Calculated properties

Compound & Space group & Method & Result \\
\hline
La$_3$Mg$_3$Ir$_2$In & #189 & r2SCAN & unscreened plasma frequency 2.95 eV; Fermi-surface rms average of v$_F$ 3.45 ×10⁵ m/s; ρ·λ 21.6 ×10⁻¹⁶ Ω m²; ω$_p$,min 2.21 eV; maximum plasma frequency 4.04 eV; ρλ product along the best axis 12.0 ×10⁻¹⁶ Ω m² \\
K$_2$Co$_3$ScF$_{12}$ & #12 & HSE06 & theoretical E$_{gap}$ 1.3 eV \\
Cd2OS & Cm & r2SCAN & 46 component of the elastic stiffness tensor in Voigt notation 5.2 GPa \\
CaMgAg & #63 & r2SCAN & formation energy -0.3 eV atom⁻¹ \\
Ba2InBi2 & Cmc21 & r2SCAN+rVV10 & electronic density of states at the Fermi level N(E$_F$) 0.37 per eV per atom \\
RbNa$_2$As & #59 & r2SCAN+rVV10 shifted to the HSE06 gap & RI at 589 nm (along a) 2.81; refractive index for 589 nm light polarised parallel to the b-axis 2.86; refractive index n$_c$ at 589 nm 3.10 \\
FeAsO & #14 & r2SCAN & maximum local spin magnetic moment μ$_{spin}$ within a sphere 2.75 μB; total energy of the lowest non-AM ordering minus that of the lowest AM ordering -44 meV per magnetic atom \\
La3UO7 & Cmcm & r2SCAN+U & mean Bader atomic volume of lanthanum 18.8 Å3; mean Bader atomic volume of uranium 15.9 Å3; mean Bader atomic volume of oxygen 15.2 Å3 \\